TlGdSe4 (P4/nbm) / r2SCAN+rVV10 / energy separation to the next valence band of the same spin 0.00 eV
MnMoS4 (P-6m2) / r2SCAN+rVV10 / energy separation to the next valence band of the same spin 0.09 eV
Fe2O2(TeO3) (P2_1/c, no. 14) / r2SCAN+U / energy separation to the next valence band of the same spin 0.00 eV
PaTaVO6 (P-31c, no. 163) / r2SCAN+U / energy separation to the next valence band of the same spin 0.00 eV
Sr2TaMoO6 (P21/c) / r2SCAN+U / energy separation to the next valence band of the same spin 0.28 eV
FePO4 (I-4, no. 82) / r2SCAN+U / energy separation to the next valence band of the same spin 0.00 eV
AcFeO3 (Pm-3m) / r2SCAN+U / energy separation to the next valence band of the same spin 0.00 eV
Cu2MnSnTe4 (I-42m, no. 121) / r2SCAN+rVV10 / energy separation to the next valence band of the same spin 0.01 eV
Tl3Sc3USe8 (R-3m, no. 166) / r2SCAN+rVV10 / energy separation to the next valence band of the same spin 0.03 eV
OsCl2F2 (Cmmm, no. 65) / r2SCAN+rVV10 / energy separation to the next valence band of the same spin 0.02 eV
V2AtBr5 (C2, no. 5) / r2SCAN+U+rVV10 / energy separation to the next valence band of the same spin 0.05 eV
CoFeSe2 (P-4m2, no. 115) / r2SCAN+rVV10 / energy separation to the next valence band of the same spin 0.20 eV
Mg3CoCl8 (R-3m, no. 166) / r2SCAN+U+rVV10 / energy separation to the next valence band of the same spin 0.17 eV
K3Ce2PuSe6 (C2/m, no. 12) / r2SCAN+rVV10 / energy separation to the next valence band of the same spin 0.00 eV / absolute energy difference between the majority- and minority-spin VBMs 1.61 eV
BaEr2CuO5 (Pnma, no. 62) / DFT (r2SCAN) / energy separation to the next valence band of the same spin 0.00 eV
Cs2RbMn2F7 (I4/mmm, no. 139) / r2SCAN+U / energy separation to the next valence band of the same spin 0.00 eV